DFT results

crystal	case	functional	remark	Ru 3d5/2 core-level shift with respect to the substrate line [eV]	initial-state contribution to the substrate-referenced ruthenium 3d5/2 binding-energy shift [eV]	final-state relaxation term in BE(Ru 3d5/2) − BE(substrate Ru 3d5/2) [eV]
pristine RuAl(110)	surface Ru atom (bonded to H, 6 Al and 4 Ru, and to Si of the adsorbate; 0.1 Å above the adsorbate-free surface's top heavy atom; one of 2 alike) beside reacted SiH2Cl2 (split into ClSi (on Ru), 2 × H (on Ru) and Cl (on Al and Ru)), adsorbed at an areal density of 1.00/nm²	r2SCAN ΔSCF on r2SCAN+rVV10 geometries	its lab check passed, but had no case like this; other products may be lower	0.36	0.23	0.13